Calculations on Pd₂SrGeP (I4mm) with DFT-HSE06 yield a density of electronic states g(E) within roughly 0.4 eV on either side of the Fermi level of 0.342 states/eV per atom. With DFT-r2SCAN, we obtain for the (110) surface of InAlS2 (C2/m) (15.2 Å film) an ionization energy of 5.04 eV. With optB86b-vdW, we obtain for LaIrSn (P-62m) a density of electronic states g(E) within roughly 0.2 eV on either side of the Fermi level of 0.659 states/eV per atom. Calculations on the potassium rhodium selenide KRhSe₂ (P-3m1) with DFT (LDA) yield a calculated E_g^dir of 0.878 eV. Calculations on a (11-20)-oriented surface of hafnium tungsten titanium carbide Hf₂WTiC₄ (R3m) (6.3 Å thick layer) with r2SCAN+SOC (remark: doubtful: it includes the strain energy of another functional's geometry) yield a surface energy of 3.32 J/m^2. With DFT (LDA), we obtain for the La₂SbO₂ (101) surface (I4/mmm) (11.5 Å thick layer) (remark: doubtful: it includes the strain energy of another functional's geometry) a surface energy of 0.81 J/m^2. Calculations on a sheet of Hf3Zr2S9Te (Cm) (2 layers) with HSE06+D3 yield a mean nearest-neighbor separation of 2.554 Å, a geometric thickness (center to center of the outermost atoms) of 9.696 Å and an average interlayer distance d of 6.231 Å. Calculations on the V(S)× defect (next to 1 Pt and 2 Ti) in PtTiS₂Se₂ (Pm) (24-atom host supercell) with DFT (LDA) (remark: doubtful: the cells may differ in a second way, such as a distortion that only some of them made, so their differences needn't come from the stated change) yield a calculated largest eigenvalue gap in the neighborhood of the Fermi level of 0.257 eV and a calculated highest occupied to lowest unoccupied eigenvalue gap of 0.257 eV. Calculations on the Ni(Cu)× defect (next to 4 Al, 6 Cu and 2 Ni) in intermetallic NiCu₅Al₂ (P4/mmm) (32-atom host supercell) with MS0 yield a density of electronic states g(E) within roughly 0.4 eV on either side of the Fermi level of 0.388 states/eV per atom. Calculations on Hf2Zr3N4 (P-3m1) with DFT-r2SCAN yield an atomic volume of 13.2 Å³/atom. With DFT-HSE06, we obtain for the (100) surface of RhAsS (Pmn21) (9.1 Å film) (remark: doubtful) an E_vac − E_F of 5.06 eV. Calculations on intermetallic Ag₄Al₃ (R3) with r2SCAN+rVV10 yield a density of electronic states g(E) within roughly 0.4 eV on either side of the Fermi level of 0.283 states/eV per atom. Calculations on NbV5IrAu (Pmm2) with DFT-r2SCAN yield a polycrystalline transverse sound velocity of 3.087 km s⁻¹ and a θ_D from elastic constants of 421.9 K. With PBEsol+DMFT, we obtain for a (100)-oriented slab of intermetallic WCo₃ (~8 Å thick ({0001} of the parent hexagonal lattice)) a maximum PM-phase persistent d-shell moment of 0.532 μ_B, a maximum instantaneous local moment of a d shell of 1.533 μ_B and a mass enhancement factor of 1.678. Calculations on the ordered In₀.₇₅Ga₀.₂₅As (11-20) surface (P3m1) (8.4 Å thick layer) with DFT-r2SCAN yield an ionization energy of 5.36 eV. Calculations on the (001) surface of Sr8N4O (F-43m) (5.4 Å film) with HISS+SOC yield an E_vac − E_F of 2.54 eV. Calculations on the intermetallic IrAu₂Zn₅ (100) surface (I4/mmm) (4.0 Å thick layer) with MACE-MPA-0 (machine-learned potential) (remark: doubtful: the cells may differ in a second way, such as a distortion that only some of them made, so their differences needn't come from the stated change) yield a surface energy of 0.85 J/m^2. Calculations on ordered Sr₂Ir₂GaSi₀.₅Ge₀.₅ (I4mm) with PET-OMat-S (machine-learned potential) yield a formation energy of -0.59 eV per atom. Calculations on a (001)-oriented surface of palladium selenide Pd₃Se₄ (C2/m) (11.1 Å thick layer) with DFT-r2SCAN yield a surface energy of 0.95 J/m^2. Calculations on the thallium vanadium chloride Tl₂VCl₆ (Fm-3m) with optB86b-vdW+U yield a largest single-site spin moment (m_max) of 1.313 μ_B. Calculations on the intermetallic Ir₂CoZn (100) surface (I-4m2) (5.5 Å thick layer) with DFT-r2SCAN yield an E_vac − E_F of 5.09 eV. Calculations on the wolframite-type MoMgO₄ (110) surface (P2/c) (10.9 Å thick layer) with DFT-r2SCAN yield an ionization energy of 7.72 eV. Calculations on the Re(Ti) defect in LN-type TiZnO₃ (1 in every 8 substituted) with MACE-MPA-0 (machine-learned potential) yield an energy of substitution of 5.75 eV. Calculations on a (001)-oriented surface of lead ruthenium bismuth oxide Pb₂RuBiO₆ (P2₁/c) (16.6 Å thick layer) with DFT-r2SCAN (remark: not the ground state) yield a largest single-site spin moment (m_max) of 1.648 μ_B.